formula  symmetry  case  theory  result
Li3GeC2  No. 44  constrained to the Li3SiC2 lattice  PBE  average distance from each atom to its closest neighbor 1.887 Å; average Ge-site bond length (first coordination sphere) 1.781 Å
Al3Te4  No. 227  constrained to the In3Te4 lattice  PBEsol  average distance from each atom to its closest neighbor 2.908 Å; average Al-site bond length (first coordination sphere) 2.948 Å
caesium cadmium chloride  No. 160  constrained to the CsGeCl3 lattice  PBEsol  average distance from each atom to its closest neighbor 2.858 Å; average distance from the Cd site to its 3 nearest neighbors 2.641 Å
gallium(II) sulfide  -  isolated sheet, biaxial strain ε∥ = -1.5%  PBEsol  average distance from each atom to its closest neighbor 2.319 Å; out-of-plane distance between the outermost atoms 4.664 Å; d_min(Ga–first shell) 2.319 Å; d_max from Ga to its first coordination shell 2.436 Å
FeCoB  No. 46  -3% (001) biaxial strain, out-of-plane dimension fixed  PBE  average distance from each atom to its closest neighbor 2.092 Å; d_min(Fe–first shell) 2.118 Å; d_max from Fe to its first coordination shell 2.669 Å
K2ZrO3  Pnma  +4.5% shear strain between [001] and [010]  r2SCAN  average distance from each atom to its closest neighbor 2.219 Å; d_min(O–first shell) 1.910 Å; d_max from O to its first coordination shell 2.112 Å
Mo2V2S7Te  P3m1  +2% biaxial strain in the (0001) plane, other dimensions held  PBE+D3(BJ)  average distance from each atom to its closest neighbor 2.417 Å; d_min(Mo–first shell) 2.391 Å; d_max from Mo to its first coordination shell 2.424 Å
In3NPAs  No. 8  [001] axis strained by +1.6%, remaining dimensions unchanged  PBE  average distance from each atom to its closest neighbor 2.357 Å; d_min(P–first shell) 2.567 Å; d_max from P to its first coordination shell 2.601 Å
CdInAlO4  No. 160  [0001] axis strained by -1.5%, remaining dimensions unchanged  PBEsol  average distance from each atom to its closest neighbor 1.979 Å; d_min(In–first shell) 2.162 Å; d_max from In to its first coordination shell 2.198 Å
zirconium dioxide  No. 60  strained +6.75% in shear between [100] and [001]  PBEsol  average distance from each atom to its closest neighbor 2.065 Å; d_min(Zr–first shell) 2.020 Å; d_max from Zr to its first coordination shell 2.198 Å
SnSiSe4  -  isolated sheet  PBEsol  average distance from each atom to its closest neighbor 2.518 Å; out-of-plane distance between the outermost atoms 3.070 Å; lattice parameter a 3.617 Å; b 6.357 Å; average distance from the Si site to its 6 nearest neighbors 2.498 Å
HgZn3S4  No. 156  +1.5% (0001) biaxial strain, out-of-plane dimension fixed  PBE  average distance from each atom to its closest neighbor 2.398 Å; d_min(S–first shell) 2.363 Å; d_max from S to its first coordination shell 2.570 Å